With r2SCAN+rVV10, we obtain for a free-standing (110) film of 8 cation layers cut from monoclinic (P21/c) Hf0.5Zr0.5O2 (Hf and Zr in alternate planes, with 1 NH3 taken up on each face per 38 Å² cell) (remark: not checked against measurements; sensitive to the arrangement of H) a mean cation q_Bader (cation layer 1 from the higher-E_vac face) of 2.59 e, a mean cation q_Bader (cation layer 2 from the higher-E_vac face) of 2.65 e, a mean cation q_Bader (cation layer 3 from the higher-E_vac face) of 2.66 e, a mean cation q_Bader (cation layer 4 from the higher-E_vac face) of 2.66 e, a mean cation q_Bader (cation layer 5 from the higher-E_vac face) of 2.66 e and a mean cation q_Bader (cation layer 6 from the higher-E_vac face) of 2.66 e.